{"compound": "Y2NBr3", "space_group": "C2/m, monoclinic", "method": "SevenNet-l3i5+D3(BJ) (machine-learned potential)", "cell volume per atom [Å^3/atom]": 25.5}